Simulation summary

At the r²SCAN+rVV10 shifted to the HSE06 gap level, monoclinic Cl8InNaPu2 in No. 10 shows a refractive index extrapolated to infinite wavelength of 1.80, an ε_inf of 3.25, a n(589 nm) of 1.85, a birefringence in the long-wavelength limit of 0.070, a birefringence value (Δn) at λ = 589 nm of 0.067 and an absorption threshold for vertical transitions at α = 1 μm⁻¹ of 2.72 eV.

According to r²SCAN+rVV10 shifted to the HSE06 gap, monoclinic Cs2Nd2PaS6 in No. 12 has a refractive index extrapolated to infinite wavelength of 2.11, an ε_inf of 4.46, a n(589 nm) of 2.32, a birefringence in the long-wavelength limit of 0.169, a birefringence value (Δn) at λ = 589 nm of 0.545 and an absorption threshold for vertical transitions at α = 1 μm⁻¹ of 1.90 eV.

According to r²SCAN+rVV10 shifted to the HSE06 gap, orthorhombic AuCeFrS3 in No. 63 has a refractive index extrapolated to infinite wavelength of 2.56, an ε_inf of 6.57, a n(589 nm) of 3.37, a birefringence in the long-wavelength limit of 0.438, a birefringence value (Δn) at λ = 589 nm of 1.234 and an absorption threshold for vertical transitions at α = 1 μm⁻¹ of 1.94 eV.

According to r²SCAN+rVV10 shifted to the HSE06 gap, triclinic Cl8PbTcTl2 in No. 2 has a refractive index extrapolated to infinite wavelength of 2.15, an ε_inf of 4.63, a n(589 nm) of 2.36, a birefringence in the long-wavelength limit of 0.177, a birefringence value (Δn) at λ = 589 nm of 0.272 and an absorption threshold for vertical transitions at α = 1 μm⁻¹ of 2.32 eV.

At the r²SCAN+U shifted to the HSE06 gap level, RbMnW2O8 in C2/m shows a refractive index extrapolated to infinite wavelength of 1.79, an ε_inf of 3.22, a n(589 nm) of 1.83, a birefringence in the long-wavelength limit of 0.041, a birefringence value (Δn) at λ = 589 nm of 0.046 and an Abbe number V_d of 32.

According to r²SCAN shifted to the HSE06 gap, tetragonal EuNaO8W2 in No. 82 has a refractive index extrapolated to infinite wavelength of 1.96, an ε_inf of 3.84, a n(589 nm) of 2.01, a birefringence in the long-wavelength limit of 0.042, a birefringence value (Δn) at λ = 589 nm of 0.049 and an Abbe number V_d of 22.

At the r²SCAN shifted to the HSE06 gap level, hexagonal Ba3O9Pt2Zr in No. 194 shows a refractive index extrapolated to infinite wavelength of 2.20, an ε_inf of 4.85, a n(589 nm) of 2.27, a birefringence in the long-wavelength limit of 0.081, a birefringence value (Δn) at λ = 589 nm of 0.094 and an Abbe number V_d of 25.

At the r²SCAN+U shifted to the HSE06 gap level, monoclinic CaF5V in No. 15 shows a refractive index extrapolated to infinite wavelength of 1.46, an ε_inf of 2.14, a n(589 nm) of 1.47, a birefringence in the long-wavelength limit of 0.062, a birefringence value (Δn) at λ = 589 nm of 0.066 and an Abbe number V_d of 69.

According to r²SCAN shifted to the HSE06 gap+SOC, NaLi2I2Br in Cmc21 has a refractive index extrapolated to infinite wavelength of 1.72, an ε_inf of 2.96, a n(589 nm) of 1.76, a birefringence in the long-wavelength limit of 0.012, a birefringence value (Δn) at λ = 589 nm of 0.014 and an Abbe number V_d of 29.

At the r²SCAN shifted to the HSE06 gap level, rhombohedral CaK2O8S2 in No. 166 shows a refractive index extrapolated to infinite wavelength of 1.61, an ε_inf of 2.59, a n(589 nm) of 1.62, a birefringence in the long-wavelength limit of 0.002, a birefringence value (Δn) at λ = 589 nm of 0.002 and an Abbe number V_d of 84.

According to r²SCAN shifted to the HSE06 gap, Na3Ag3CuF8 in C2/m has a refractive index extrapolated to infinite wavelength of 1.54, an ε_inf of 2.38, a n(589 nm) of 1.56, a birefringence in the long-wavelength limit of 0.016, a birefringence value (Δn) at λ = 589 nm of 0.018 and an Abbe number V_d of 46.

According to r²SCAN+rVV10 shifted to the HSE06 gap, orthorhombic Ba2GaInS5 in No. 36 has a refractive index extrapolated to infinite wavelength of 2.33, an ε_inf of 5.43, a n(589 nm) of 2.45, a birefringence in the long-wavelength limit of 0.071, a birefringence value (Δn) at λ = 589 nm of 0.083 and an absorption threshold for vertical transitions at α = 1 μm⁻¹ of 3.03 eV.

According to r²SCAN shifted to the HSE06 gap, tetragonal HfMg2S4 in No. 91 has a refractive index extrapolated to infinite wavelength of 2.35, an ε_inf of 5.53, a n(589 nm) of 2.49, a birefringence in the long-wavelength limit of 0.004, a birefringence value (Δn) at λ = 589 nm of 0.002 and an absorption threshold for vertical transitions at α = 1 μm⁻¹ of 3.20 eV.

According to r²SCAN shifted to the HSE06 gap, tetragonal K2O7Pa2Sr in No. 139 has a refractive index extrapolated to infinite wavelength of 1.83, an ε_inf of 3.35, a n(589 nm) of 1.86, a birefringence in the long-wavelength limit of 0.056, a birefringence value (Δn) at λ = 589 nm of 0.058 and an Abbe number V_d of 40.

According to r²SCAN shifted to the HSE06 gap, monoclinic barium tetrafluoroborate in No. 12 has a refractive index extrapolated to infinite wavelength of 1.41, an ε_inf of 1.99, a n(589 nm) of 1.41, a birefringence in the long-wavelength limit of 0.006, a birefringence value (Δn) at λ = 589 nm of 0.006 and an Abbe number V_d of 140.

At the r²SCAN shifted to the HSE06 gap level, triclinic CsH3O6P2 in No. 2 shows a refractive index extrapolated to infinite wavelength of 1.57, an ε_inf of 2.46, a n(589 nm) of 1.58, a birefringence in the long-wavelength limit of 0.031, a birefringence value (Δn) at λ = 589 nm of 0.031 and an Abbe number V_d of 63.

At the r²SCAN+rVV10 shifted to the HSE06 gap level, tetragonal Bi2CaK2Yb in No. 115 shows a refractive index extrapolated to infinite wavelength of 2.53, an ε_inf of 6.38, a n(589 nm) of 2.52, a birefringence in the long-wavelength limit of 0.114, a birefringence value (Δn) at λ = 589 nm of 0.013 and an absorption threshold for vertical transitions at α = 1 μm⁻¹ of 1.54 eV.

According to r²SCAN+rVV10 shifted to the HSE06 gap, triclinic C8H28Cu2N12O6S6 in No. 2 has a refractive index extrapolated to infinite wavelength of 1.79, an ε_inf of 3.20, a n(589 nm) of 1.83, a birefringence in the long-wavelength limit of 0.104, a birefringence value (Δn) at λ = 589 nm of 0.110 and an Abbe number V_d of 25.

At the r²SCAN shifted to the HSE06 gap level, trigonal Ba3CaN6Tc2 in No. 164 shows a refractive index extrapolated to infinite wavelength of 2.40, an ε_inf of 5.77, a n(589 nm) of 2.62, a birefringence in the long-wavelength limit of 0.172, a birefringence value (Δn) at λ = 589 nm of 0.173 and an absorption threshold for vertical transitions at α = 1 μm⁻¹ of 2.38 eV.

According to r²SCAN+rVV10 shifted to the HSE06 gap, triclinic Ag2Br8CsNb in No. 2 has a refractive index extrapolated to infinite wavelength of 2.44, an ε_inf of 5.94, a n(589 nm) of 2.35, a birefringence in the long-wavelength limit of 0.438, a birefringence value (Δn) at λ = 589 nm of 0.340 and an absorption threshold for vertical transitions at α = 1 μm⁻¹ of 0.78 eV.

At the r²SCAN+rVV10 shifted to the HSE06 gap level, cubic DyFr2I6Na in No. 225 (remark: 4f levels left out) shows a refractive index extrapolated to infinite wavelength of 1.92, an ε_inf of 3.67, a n(589 nm) of 1.98, an Abbe number V_d of 21, an absorption threshold for vertical transitions at α = 1 μm⁻¹ of 4.40 eV and a computed blueshift of the absorption onset from the bandgap of 0.18 eV.

At the r²SCAN shifted to the HSE06 gap+SOC level, monoclinic At4CaSr in No. 10 shows a refractive index extrapolated to infinite wavelength of 2.10, an ε_inf of 4.41, a n(589 nm) of 2.22, a birefringence in the long-wavelength limit of 0.021, a birefringence value (Δn) at λ = 589 nm of 0.030 and an Abbe number V_d of 12.

According to r²SCAN shifted to the HSE06 gap, monoclinic F6HgK3 in No. 14 has a refractive index extrapolated to infinite wavelength of 1.57, an ε_inf of 2.45, a n(589 nm) of 1.60, a birefringence in the long-wavelength limit of 0.105, a birefringence value (Δn) at λ = 589 nm of 0.154 and an absorption threshold for vertical transitions at α = 1 μm⁻¹ of 1.56 eV.

At the r²SCAN shifted to the HSE06 gap level, monoclinic Mg3S2Se in No. 9 shows a refractive index extrapolated to infinite wavelength of 2.01, an ε_inf of 4.05, a n(589 nm) of 2.08, a birefringence in the long-wavelength limit of 0.000, a birefringence value (Δn) at λ = 589 nm of 0.001 and an Abbe number V_d of 22.

According to r²SCAN shifted to the HSE06 gap, cubic Ag3ClO4S in No. 215 has a refractive index extrapolated to infinite wavelength of 1.87, an ε_inf of 3.50, a n(589 nm) of 1.90, an Abbe number V_d of 37, an absorption threshold for vertical transitions at α = 1 μm⁻¹ of 4.54 eV and a computed blueshift of the absorption onset from the bandgap of 1.70 eV.

At the r²SCAN+rVV10 shifted to the HSE06 gap level, In4S3 in Pnnm shows a refractive index extrapolated to infinite wavelength of 3.18, an ε_inf of 10.1, a n(589 nm) of 3.83, a birefringence in the long-wavelength limit of 0.474, a birefringence value (Δn) at λ = 589 nm of 0.667 and an absorption threshold for vertical transitions at α = 1 μm⁻¹ of 1.07 eV.

At the r²SCAN+rVV10 shifted to the HSE06 gap level, orthorhombic K3Se2Te2V in No. 42 shows a refractive index extrapolated to infinite wavelength of 2.44, an ε_inf of 5.97, a n(589 nm) of 3.07, a birefringence in the long-wavelength limit of 0.093, a birefringence value (Δn) at λ = 589 nm of 0.275 and an absorption threshold for vertical transitions at α = 1 μm⁻¹ of 1.54 eV.

At the r²SCAN shifted to the HSE06 gap level, monoclinic ErFMoO4 in No. 14 shows a refractive index extrapolated to infinite wavelength of 1.96, an ε_inf of 3.85, a n(589 nm) of 2.01, a birefringence in the long-wavelength limit of 0.069, a birefringence value (Δn) at λ = 589 nm of 0.076 and an Abbe number V_d of 31.

At the r²SCAN shifted to the HSE06 gap+SOC level, trigonal K2Li4O6U in No. 164 shows a refractive index extrapolated to infinite wavelength of 1.76, an ε_inf of 3.09, a n(589 nm) of 1.79, a birefringence in the long-wavelength limit of 0.007, a birefringence value (Δn) at λ = 589 nm of 0.010 and an Abbe number V_d of 38.

According to r²SCAN+rVV10 shifted to the HSE06 gap, rhombohedral Br8Ca3Sn in No. 166 has a refractive index extrapolated to infinite wavelength of 1.93, an ε_inf of 3.73, a n(589 nm) of 2.00, a birefringence in the long-wavelength limit of 0.042, a birefringence value (Δn) at λ = 589 nm of 0.047 and an Abbe number V_d of 18.

At the r²SCAN shifted to the HSE06 gap level, monoclinic BNa3P2 in No. 14 shows a refractive index extrapolated to infinite wavelength of 2.26, an ε_inf of 5.12, a n(589 nm) of 2.53, a birefringence in the long-wavelength limit of 0.533, a birefringence value (Δn) at λ = 589 nm of 0.787 and an Abbe number V_d of 5.2.

According to r²SCAN shifted to the HSE06 gap, rhombohedral BaBe2CdCl8 in No. 148 has a refractive index extrapolated to infinite wavelength of 1.79, an ε_inf of 3.20, a n(589 nm) of 1.81, a birefringence in the long-wavelength limit of 0.000, a birefringence value (Δn) at λ = 589 nm of 0.000 and an Abbe number V_d of 44.